CaAuIn (space group Pnma, #62), (Au_In + In_Au) defect complex, charge: 0 by r2SCAN -> energy cost of swapping two nearby atoms 0.79 eV
Heusler Co2FeGe (space group Fm-3m), Co and Fe on each other's sites, charge: 0 by r2SCAN -> energy cost of swapping two nearby atoms 0.90 eV
double perovskite strontium nickel molybdate (space group I4/m, #87), (Mo_Ni + Ni_Mo) defect complex, charge: 0 by r2SCAN+U -> energy cost of swapping two nearby atoms 2.66 eV
K2PbBe2F8 (space group R-3m, #166), (K_Pb + Pb_K) defect complex, charge: 0 by r2SCAN -> energy cost of swapping two nearby atoms 0.35 eV